Simulation summary

Fe on the Cu site in CuGaTeSe (Cc) was studied in HSE, where its transition level above valence band (+1/0) equals 0.81 eV and its transition level below conduction band (+1/0) equals 0.55 eV.
A (001) slab of manganese bismuth selenide (C2/m) (outermost layer Se, subsurface Bi, from the bulk band edges) was studied in HSE, where its electron affinity equals 3.72 eV.
Within r²SCAN, the (103) surface of SmCu2Ge2 (I4/mmm) (ending in Cu over Ge) is found to have a surface energy of 1.06 J/m².
N on the O site in GaAl3O6 (R-3) (Wyckoff site 18f, x = 0.01, y = 0.71, z = 0.37, optimal growth conditions for forming this defect) was studied in r2SCAN with HSE06 band edges (remark: further charges may be stable), where its formation energy with Fermi level in mid gap equals 2.41 eV.
Within r2SCAN with HSE06 band edges, O on the S site in 15R-zinc sulfide (under growth conditions most conducive to the defect, on the 3a site at (0, 0, 0.58)) is found to have a formation energy with Fermi level in mid gap of 0.63 eV.
A (101) slab of Al2SbP (I-42d) (outermost layer a half layer of Al, subsurface Sb, from the bulk band edges) was studied in HSE, where its ionization potential equals 5.50 eV.
Within r2SCAN with HSE06 band edges, a Zn monovacancy in Cu6Zn3Sn3Se4S8 (Cm) (2a position with (x, y, z) = (0.51, 0, 0.51)) (remark: further charges may be stable) is found to have a unpaired electrons (charge -1) of 1 and a unpaired electrons (charge -2) of 0.00.
Cl on the O site in X2-LSO (Wyckoff site 8f, x = 0.02, y = 0.1, z = 0.9, optimal growth conditions for forming this defect) was studied in r2SCAN with HSE06 band edges, where its formation energy with Fermi level at valence band top (charge +1) equals -2.59 eV and its formation energy with Fermi level at valence band top (charge -1) equals 8.87 eV.
The (001) surface of Ba2La2Co4O11 (Pmmm) (ending in Co2O3 over 2 O, from the bulk band edges) was studied in r²SCAN, where its electron affinity equals 5.23 eV.
Within r2SCAN+rVV10, a neutral Se monovacancy in In2TeSe (P-6m2) (Se-rich conditions) is found to have a unrelaxed formation energy of 3.20 eV and a change of net moment of 0.0 μB.
Within HSE, a (10-1) slab of Sr5CaO6 (C2/m) (outermost layer Sr5CaO6, subsurface Sr5CaO6, from the bulk band edges) is found to have an electron affinity of -0.21 eV.
O on the As site in Al2SbAs (P-4m2) was studied in HSE, where its transition level above valence band (+1/-1) equals 0.85 eV and its transition level below conduction band (+1/-1) equals 0.54 eV.
Within r²SCAN, the dilute limit of Se doping in Ca3Rh8B6 (Fmmm) (remark: it replaces B; with a chemical potential of -1.11 eV for the replaced atom) is found to have a heat of solution from its element of -0.17 eV.
Within HSE, a (100) slab of AgVP2O7 (P2_1/c) (outermost layer O, subsurface O and P, from the bulk band edges) is found to have an ionization potential of 7.25 eV.
Within r²SCAN, a (20-1) slab of V3Te4 (C2/m) (outermost layer Te, subsurface VTe) is found to have an outer atoms move out from slab middle (Te) of 0.07 Å.
An O monovacancy in SrSnTeO6 (P312) (in the growth environment that most promotes this defect) was studied in r2SCAN with HSE06 band edges (remark: further charges may be stable), where its formation energy with Fermi level in mid gap equals 1.90 eV.